the reaction MoOCl3* → MoCl3* + O* on Mo(110) | rev-vdW-DF2 (remark: this method missed its lab check; it probably has a faster way to split; further bonds break past the saddle) | activation barrier from the adsorbed reactant 0.57 eV | energy of the transition state relative to the gas-phase reactant -4.80 eV
the reaction N2H4* → NH2NH* + H* on Ru(0001) precovered with 1.3 (EtCp) per nm², 1.59 nm² cell | r2SCAN+rVV10//rev-vdW-DF2 (remark: the same calculation in rev-vdW-DF2 missed its lab check on clean surfaces' barriers) | activation barrier from the adsorbed reactant 0.94 eV | reverse activation barrier from the separately adsorbed products 1.78 eV